Within PBEsol, a (11-20)-oriented surface of MoRh (space group P-6m2) (5.5 Å thick film) is found to have an average nearest-neighbor distance ⟨dNN⟩ of 2.560 Å, a distance between the top and bottom atomic planes of the slab of 3.935 Å and a shortest interatomic distance of 2.519 Å.

CoFe (space group P-6m2) was studied in LDA (remark: doubtful), where its DOS within ~0.2 eV of EF equals 1.860 states/eV per atom and its average vF equals 2.438 10⁵ m/s.

Within SevenNet-0+D3(BJ) (machine-learned potential), the V_O (q = 0) defect (site 3 of 6) in ordered Hf0.25Zr0.75O2 (space group Amm2) (24-atom simulation cell, with respect to the elemental phases) is found to have an energy of formation of 6.14 eV.

Within PBE, the (110) surface of LuN (space group Fm-3m) (10.1 Å film) is found to have a CBM depth below vacuum of 2.40 eV.

NiPtSi2 (space group P4mm) was studied in PET-OMat-S (machine-learned potential), where its atomic volume equals 13.3 A^3/atom.

Within SevenNet-l3i5 (machine-learned potential), the C_i (q = 0) defect in ordered Ge0.5Si2Sn0.5C2 (space group Cm) (30-atom simulation cell, with respect to the elemental phases) is found to have an energy of formation of 2.28 eV.

Within PBEsol, a (11-20)-oriented surface of WC-type niobium nitride (space group P-6m2) (5.9 Å thick film) is found to have an E_vac − EF of 4.09 eV. Measurements on NbN (phase not stated) find a work function of 3.92 eV.

Within TPSS, the H_i (q = 0) defect in ditungsten boride (space group I4/mcm) (cell size N_atoms = 24) is found to have a DOS within ~0.4 eV of EF of 0.520 states/eV per atom.

Within PBEsol, the (001) surface of NiSi (space group Pmmn) (14.0 Å film) is found to have an E_vac − EF of 4.60 eV. In the lab, NiSi (Pnma) shows a work function of 4.82 eV.

Within r2SCAN+D3(BJ), ordered PtTe1.75S0.25 (space group P3m1) is found to have a DOS within ~0.4 eV of EF of 0.356 states/eV per atom and a ΔE_mix vs. P-3m1 PtS2 and P-3m1 PtTe2 of 27.07 meV per atom.

The Ga_In (q = 0) defect in ordered InGa0.5Al0.5O3 (space group P-6m2) (cell size N_atoms = 30) was studied in PBE, where its average outward breathing displacement of the defect's nearest neighbours equals -0.129 Å and its maximum change in position of a host atom equals 0.131 Å.

Within HSE06@PBE, ordered LiTa0.5Nb0.5O3 (space group R-3) is found to have a calculated band gap Eg of 4.73 eV.

Within PBEsol, Nb5Te2S2 (space group C2/m) is found to have a ΔHf of -0.73 eV per atom.

Within optB88-vdW, the Pt_Ni defect (next to 4 Ni) in B6Ni23 (space group Fm-3m) (1 of 23 replaced) (remark: doubtful) is found to have a DOS within ~0.4 eV of EF of 1.040 states/eV per atom, a spin polarization ratio near the Fermi energy of -11.52 % and a total magnetic moment per cell of 1.768 Bohr magnetons.

Within PBE, a (111) film of Co (about 14 Å thick, with Rh for the outermost Co) is found to have an E_vac − EF of 5.19 eV.

Within PBE, GeSiSn (space group Cm) (remark: doubtful: the gap is so narrow that the bands may be crossed or inverted) is found to have a calculated band gap Eg of 0.02 eV.